At the ωB97M-V/SMD//B3LYP-D4 level, the second transition state in the aqueous cleavage of the Ga-N bond of Ga(OH)2(H2O)-NHGa(OH)2(H2O) (a cluster model of GaN) by two HF (3 further explicit waters, etchant at 1 mol/L, its parts already together, a path on which the metal first binds the new group; at this point: Ga-F forms) shows a WBI(Ga–F, forming) of 0.12. According to rev-vdW-DF2, CH2 adsorbed on Si-terminated PtSi(011) (axes b < a < c) precovered with 3.8 CH3 per nm² (1.58 nm² of surface per periodic cell) (remark: this method missed its lab check on clean surfaces) has a formation energy ΔEf with respect to gaseous CH4 and H2 of 0.89 eV. At the B2GP-PLYP-D3(BJ)//ωB97X-D3(BJ) level, the gas-phase dissociative electron attachment e⁻ + WO2(OtBu)2 → WO(OtBu)2 + O⁻ (remark: not checked against measurements) shows a thermochemical threshold Eth(0 K) of 5.74 eV. According to PBEsol on HSE06 geometries, a Bi–S defect pair (BiGe–SGe) in Ge-I (at the experimental lattice constants, 0 charge state, spin-1/2, near-Cs symmetry) (remark: this charge is never the stable one; sensitive to the k-mesh) has a net spin magnetization summed over all Bi sites of 0.02 electrons, a net spin magnetization summed over all Ge sites of 0.86 electrons and a net spin magnetization summed over all S sites of 0.12 electrons. According to transition-state theory on rev-vdW-DF2//r2SCAN+rVV10, the etch step *Ga + *AsH2 + HCl(g) → *Ga-Cl + AsH3(g) (HCl turning AsH2 into AsH3; once the site has reacted with 2 HCl) on bare (110) surface of GaAs (computational cell spanning 1.35 nm² in the surface plane) (remark: not checked against measurements; a lower path may exist; the products lie above the transition state) has a log10(r/s⁻¹) for barrier crossing per vacant site from the gas at 1 Torr and 25 °C of 0.7, a log10(r/s⁻¹) for barrier crossing per vacant site from the gas at 1 Torr and 250 °C of 1.7, a log10(r/s⁻¹) for barrier crossing per vacant site from the gas at 1 Torr and 600 °C of 2.4, a log10 k (k in s⁻¹, reaction from the adsorbed state, 25 °C) of 2.8, a log10 k (k in s⁻¹, reaction from the adsorbed state, 250 °C) of 7.1 and a log10 k (k in s⁻¹, reaction from the adsorbed state, 600 °C) of 9.5. At the HSE06 level, a Mg interstitial defect (Mg(i)) in α-N4Si3 (remark: the guest may have taken a host atom's site; this charge state isn't settled) shows a distance between Mg and its nearest neighbor N in the -2 charge state of 1.94 Å, a distance between Mg and its nearest neighbor N in the -3 charge state of 1.94 Å and a distance between Mg and its nearest neighbor N in the -4 charge state of 1.97 Å. According to one-shot HSE06 on r2SCAN+rVV10 orbitals and geometries, a free-standing rutile (P42/mnm) TiO2(001) slab with 10 cation layers (double-sided adsorption, 4 HF per side per (2×2) cell of 84 Å²) (remark: not checked against measurements; sensitive to the arrangement of H; one-shot gaps come out too wide in this compound; the k-mesh can miss a band edge) has an electron affinity from the bulk CBM, averaged over both surfaces of 4.38 eV. At the PBEsol level, a 5-atom Bi cluster on bare β-Mo2N(001) (lowest heaped or upright form) shows a shortest Bi-Bi distance in the cluster of 2.99 Å, a nearest-neighbour distance to surface N of 2.61 Å, a cluster charge by Bader (QTAIM) partitioning of -0.17 e, a net spin magnetization of the cluster by Hirshfeld partitioning of 0.0 Bohr magnetons and an adhesion energy relative to the free cluster frozen in its supported geometry (positive = bound) of 8.20 eV. At the r2SCAN+rVV10 level, the reaction Ca-O + H2 → Ca-H + H-O of one molecule with one Ca-O bond in a-CaMgSi2O6 (one 2.33 Å bond picked as representative, attacked Ca with 8 O and leaving O with 1 Si + 1 Mg + 2 Ca at 84°/91°/140° to the bond) (remark: this method missed its lab check on reaction energies; a learned potential made the glass; other bonds change too; the search is unsure in glasses with a metal) shows a reaction energy relative to the gas-phase molecule and the pristine glass (negative = exothermic) of 1.94 eV. According to harmonic transition-state theory on r2SCAN+rVV10//rev-vdW-DF2, the reaction Al(CH3)2Cl* + RuF5* → Al(CH3)2ClF* + RuF4* on Al/Ru-terminated RuAl(110) (remark: the same calculation in rev-vdW-DF2 missed its lab check on barriers; an adsorbate has partly split; the energy of spin polarization is rev-vdW-DF2's; the path may rise further; only an estimate, as no saddle converged; the slab's lower magnetic state isn't used; further bonds break past the saddle) has a log10 of the reverse reaction rate per site in s⁻¹ at unit coverages and 300 °C of 0.3. According to transition-state theory on r2SCAN+rVV10, the etch step (*Ge)SiCl3 + *Si-Cl → *Ge-*Si + SiCl4(g), where the two that stay were already bonded before the step (SiCl4 leaving, with a neighbour's Cl; once the site has reacted with 2 Cl2; Ge in place of two of the site's Si neighbours) on Cl-terminated Si(100)-(2×1), one Cl per dimer atom (simulation cell with a 1.18 nm² cross-section parallel to the surface) (remark: this method missed its lab check on barriers; includes the strain of a crowded layer) has a lg(k/s⁻¹) for passage over the barrier at 25 °C of 7.2, a lg(k/s⁻¹) for passage over the barrier at 250 °C of 10.0 and a lg(k/s⁻¹) for passage over the barrier at 600 °C of 11.5. At the r2SCAN+rVV10//rev-vdW-DF2 level, the reaction WOCl4* → WCl4* + O* on Si-terminated tetragonal WSi2(112) precovered with 4.8 CH3 per nm² (1.24 nm² cell) (remark: the same calculation in rev-vdW-DF2 missed its lab check on clean surfaces' barriers; the clean surface was searched harder than the layer; it binds differently on the clean surface) shows a transition-state energy relative to that on the clean surface, both referenced to the gas phase of 1.76 eV. According to HSE06-D3(BJ)//r2SCAN+rVV10, the reaction Ga* + 3 F* + 2 PEt3(g) → Ga vacancy + GaF3(PEt3)2(g) at a top Ga atom (originally bonded to 5 F) on GaF3(01-12) at its fivefold site (simulation cell with a 2.01 nm² cross-section parallel to the surface) (remark: not checked against measurements) has an overall reaction energy per atom removed of 1.57 eV. According to r2SCAN+rVV10//rev-vdW-DF2, *CH3C(CH2)NCCH3 → *CH3CNC(CH2)CH2 + *H on the Co/Si-terminated CoSi2(110) facet (remark: the same calculation in rev-vdW-DF2 missed its lab check; the surface itself rearranges) has a barrier height from the adsorbed reactant to the transition state of 0.45 eV. According to r2SCAN with a full core hole, an O atom (neighbours Ga at 1.93 Å (which has 6 O), Ga at 1.94 Å (5 O), In at 2.04 Å (5 O)) in amorphous In-Ga oxide (In:Ga = 3:1) (defect-free, quenched sample 5, 1 eV broadening, energy scale calibrated to ZnO's measured peak) (remark: such values missed their lab check; a learned potential made the glass) has an O K-edge onset energy (σ = 0.25 Mb) of 531.85 eV, a centre of gravity of the oxygen K-edge X-ray absorption spectrum over 528–548 eV of 538.72 eV, a position of the 1st of 2 absorption peaks at the O K edge of 534.5 eV and an energy of the 2nd of 2 peaks in the O K-edge XANES of 539.5 eV. According to ωB97X-D3(BJ), gaseous RhCl3F3 (remark: a ground state's spin is unsure; a species has a lower, rearranged form) has a μ_tot of 2.00 D. At the r²SCAN level, an O atom (bonded to 1 Ga and 3 Zn; 3.99 Å from the defect) at interstitial H (charge +1; as a hydroxyl; nearest metals Zn at 2.4 Å, Ga at 2.4 Å, Zn at 2.4 Å, Ga at 2.6 Å and Zn at 3.0 Å) in amorphous Ga-Zn-O with Ga:Zn = 1:1 (remark: such values missed their lab check; a learned potential made the glass) shows a ¹⁷O NMR quadrupolar coupling parameter C_Q of 3.93 MHz and an electric field gradient asymmetry parameter of 0.20. At the rev-vdW-DF2//r2SCAN+rVV10 level, BCl3 on bare alpha-Al2O3(1-102) (molecular adsorption, coverage 0.82 nm⁻²) (remark: not checked against measurements) shows an adsorption energy E_ads (negative = exothermic) of -2.49 eV. According to r²SCAN, an Al–Hf defect pair (AlY–HfY) in cubic O3Y2 in Ia-3 (charge 0, C1 symmetry, further mode above the host's phonon bands: the only one, largest on an O with 1 Hf and 2 Y as neighbours) has a wave number within the harmonic approximation of 706 cm^-1. At the r²SCAN level, a Fe interstitial defect (Fe(i)) in monoclinic HfO2 (net magnetization 2 μB (q = 0), 1 μB (q = -1)) (remark: such barriers missed their lab check, and real ones can be far lower) shows a classical barrier for electron capture at charge state 0 (configuration-coordinate diagram) of 0.06 eV. According to r²SCAN, cleavage along the (0001) plane of Ti2AlC (titanium aluminum carbide) in P6_3/mmc (MAX phase, fracture between planes separated by 2.28 Å, exposing Ti on one face and Al on the other) (remark: not checked against measurements; r2SCAN probably overstates the clean faces' magnetism) has a relaxed work of separation W_sep in the 1×1 surface cell (both surfaces combined) of 3.92 J m-2, an unrelaxed work of separation (both surfaces combined) of 3.95 J m-2, a maximum traction under rigid separation of 26.7 GPa, a critical opening δc at peak cohesive stress of 0.8 Å and a rigid decohesion energy per bond crossing the cleavage plane of 0.66 eV. At the r2SCAN+rVV10 + harmonic transition-state theory on rescaled r2SCAN geometries and vibrations level, He diffusing interstitially in Ti5Si3 (titanium silicide) in P6_3/mcm (along [001], the fastest diffusion direction) (remark: not checked against measurements) shows a log₁₀[D(100 °C)/(m² s⁻¹)] of -9.8, a log₁₀[D(400 °C)/(m² s⁻¹)] of -7.5, a log₁₀[D(800 °C)/(m² s⁻¹)] of -6.4, an activation energy for diffusion from the Arrhenius slope at 400 °C of 0.39 eV and a log10 of the diffusion pre-exponential factor D0 (m²/s) at 400 °C of -4.6. At the ωB97M-V//r2SCAN+rVV10 level, the reaction O-H* + Zr(NMe2)4 → O-Zr(NMe2)3* + HNMe2 (first ligand exchange) on hydroxylated monoclinic ZrO2(-111), with 4.5 bridging OH per nm² (1.33 nm² cell) (remark: r2SCAN+rVV10 missed its lab check on barriers; a higher saddle may lie on the way; a lower path may exist; the path ends above the lowest product, and the step's own rise may be far lower) shows a ΔE‡_overall, largest rise from any state to a subsequent one, desorption step included of 0.78 eV. At the r2SCAN+rVV10 level, the band of the umbrella of CH3 bonded to Si (one mode per cell) at the reacting site before the step F* + SiMe3* → SiMe3F (earlier: SiMe3F dissociates at its bond to F) on adsorbate-free Mo(110) (cell covering 1.1 square nanometres) (remark: such values missed their lab check in r2SCAN+rVV10) shows a wave number (harmonic) of 1240 cm^-1 and an ω_harm (D in place of H) of 969 cm^-1. At the r2SCAN+rVV10 on r2SCAN geometries level, the recoil ejection of HCl from the surface of reconstructed OH-terminated amorphous SiO2 after addition of HCl at 0.7 per nm² (kick to the intact HCl along the outward normal, no covalent anchoring, Cl sitting 0.22 Å lower than the highest atom, cell area 1.45 nm², 0 K) (remark: not checked against measurements; a learned potential made the glass) shows an energy cost of removing a neutral HCl group with both fragment and surface held rigid of 0.58 eV. According to HSE06, Hf-site Fe (FeHf) in zircon-type HfO4Si (charge +1, spin 7/2, about C1 symmetry, nucleus: O with 1 Si at 1.63 Å, 1 Fe at 2.03 Å and 1 Hf at 2.13 Å, 2.03 Å from the atom with the most spin) has an oxygen-17 hyperfine interaction tensor eigenvalue closest to zero of -4.53 MHz, a ¹⁷O HFC principal value Aii (second largest in magnitude) of -6.14 MHz, a ¹⁷O A-tensor eigenvalue of largest magnitude of -13.7 MHz and a core contribution to the ¹⁷O Fermi contact term of 2.48 MHz. At the PBEsol level, diffusion of Y along the (10-11)[1-210] symmetric tilt GB in hcp Ru (remark: the same calculation in r2SCAN missed its lab check) shows a relative energy of substitutional Y, referenced to the most stable Y state there of 0.00 eV and a substitutional yttrium–ruthenium vacancy pair energy relative to the most stable yttrium state there of 1.17 eV. At the r2SCAN+rVV10//rev-vdW-DF2 level, Ni(iPr-dad)2 adsorbed on Ni/Si-terminated NiSi(111) precovered with 2.6 Si per nm² (1.54 nm² cell, iPr-dad: 1,4-diisopropyl-1,4-diazabutadiene) (remark: the same calculation in rev-vdW-DF2 missed its lab check on clean surfaces) shows an E_ads (negative if bound) of -1.80 eV. At the HSE06 level, a Mg–Si defect pair (MgSi–SiC) in 4H-CSi in P6_3mc (4H polytype, charge -1, spin 1/2, on the quasi-cubic site of C and the quasi-cubic site of Si, about C3v symmetry, nucleus: Mg with 4 C at 2.03 to 2.41 Å and 4 Si at 2.40 to 2.64 Å, part of the defect, 2.4 Å from the atom with the most spin) (remark: the isotropic part lacks core polarization) shows a magnesium-25 hyperfine interaction along the principal axis of weakest coupling of -1.94 MHz, a ²⁵Mg HFC principal component Aii (middle in magnitude) of 6.06 MHz and a ²⁵Mg HFC principal component Aii (largest in magnitude) of 6.06 MHz. According to ωB97M-V/C-PCM//B3LYP-D4, the aqueous reaction HF + SiF2(OH)(GeH3) → SiF3(OH) + GeH4 (undissociated molecules at 1 mol/L in pure water, no explicit solvent) (remark: checked against only a few measurements) has a ΔG at 25 °C of -132.1 kJ/mol. At the binary-encounter-Bethe (BEB) theory on G0W0 levels//ωB97X-D3(BJ) level, gaseous SiF(SH) (name: fluoro(sulfanyl)silicon) (remark: not checked against measurements) shows an energy of the electron-impact ionisation cross-section maximum of 69 eV. At the HSE06 level, interstitial hydrogen near the interface of amorphous SiO2 on (010) β-Ga2O3 (1.6 Å into the amorphous SiO2 from interface 2, bonded to 1 O at charge +1, bonded to 1 Ga at charge -1, Fermi level at the VBM of β-Ga2O3, against H2 molecules) (remark: one site in one model; includes a wider rearrangement of the stack; its depth differs with its charge; not checked against measurements) shows a defect formation energy E_f for q = -1 of 2.92 eV.